Calculated properties

We ran DFT-r2SCAN on a (1 0 0)-oriented surface of barium gold phosphide Ba8Au2P (C2/m, No. 12) (13.2 Å thick layer) and found that its mean density of states in a window of roughly ±0.2 eV centred on EF is 0.882 states/eV per atom. When a (10-10)-oriented surface of Au2Cu intermetallic (P-62m, No. 189) (13.0 Å thick layer) is calculated with vdW-DF-C09, the mean density of states in a window of roughly ±0.2 eV centred on EF is 0.296 states/eV per atom. We ran DFT-HSE06 on a (1 0 0)-oriented surface of hafnium tantalum carbide HfTaC2 (P4/nmm, No. 129) (8.0 Å thick layer) and found that its mean density of states in a window of roughly ±0.2 eV centred on EF is 0.224 states/eV per atom. We ran DFT-r2SCAN on RuPtNi2Al2 intermetallic (P4mm, No. 99) and found that its mean density of states in a window of roughly ±0.2 eV centred on EF is 0.836 states/eV per atom. We ran HISS+SOC on the (100) surface of HfNiGe2 (P4/nmm) (9.5 Å film) and found that its mean density of states in a window of roughly ±0.2 eV centred on EF is 0.392 states/eV per atom. We ran rev-vdW-DF2 on Sr2BiF2 (I4/mmm) and found that its mean density of states in a window of roughly ±0.2 eV centred on EF is 0.150 states/eV per atom. When the (010) surface of VPd5 (Cmmm) (17.1 Å film) is calculated with HISS, the mean density of states in a window of roughly ±0.2 eV centred on EF is 0.395 states/eV per atom, the spin polarisation of the electronic states near the Fermi level is 37.24 % and the maximum site-projected spin moment is 2.051 μB. When an orthorhombic copper germanium selenide(0 1 0) slab (11.7 Å thick layer) is calculated with r2SCAN+D3(BJ), the mean density of states in a window of roughly ±0.2 eV centred on EF is 0.101 states/eV per atom. We ran DFT (LDA) on a (1 1 0)-oriented surface of YZr2Ga intermetallic (Cmcm, No. 63) (8.3 Å thick layer) and found that its mean density of states in a window of roughly ±0.2 eV centred on EF is 1.190 states/eV per atom. We ran DFT-HSE06 on the silver manganese selenide AgMnSe2 (P-3m1, No. 164) and found that its mean density of states in a window of roughly ±0.2 eV centred on EF is 0.287 states/eV per atom, its spin polarisation of the electronic states near the Fermi level is 99.93 % and its maximum site-projected spin moment is 4.356 μB. We ran DFT-HSE06 on a (010) thin film of manganese rhodium germanide Mn2Rh3Ge (~13 Å thick, indexed on the ordered crystal's axes, outermost Mn replaced by Re) and found that its mean density of states in a window of roughly ±0.2 eV centred on EF is 0.252 states/eV per atom, its spin polarisation of the electronic states near the Fermi level is 16.22 % and its maximum site-projected spin moment is 4.220 μB. We ran DFT-PBEsol on a (1 0 0)-oriented surface of La2PtPd2 intermetallic (Immm, No. 71) (12.4 Å thick layer) (remark: doubtful) and found that its mean density of states in a window of roughly ±0.2 eV centred on EF is 0.540 states/eV per atom.